DFT results

CsVN$_2$ (Fd$\bar{3}$m), uniaxial strain ∥ [110]: +0.5% | hybrid DFT (HSE06) | calculated lowest direct bandgap: 1.264 eV | total energy per atom referenced to zero strain: 0.187 meV atom⁻¹ | uniaxial tensile stress (negative in compression): 0.725 GPa
Cd$_4$Mg$_3$ZnS$_2$Te$_6$ (Cm), +1.5% shear deformation between [010] and [100] | hybrid DFT (HSE06) | calculated lowest direct bandgap: 1.779 eV
CaOF (C2/m), under biaxial strain of +2.4% in the (001) plane | mBEEF | calculated lowest direct bandgap: 4.924 eV
Ag$_3$AuCd$_2$O$_8$ (P$\bar{1}$), -3.6% biaxial strain parallel to (010), zero out-of-plane strain | hybrid DFT (HSE06) | calculated lowest direct bandgap: 2.164 eV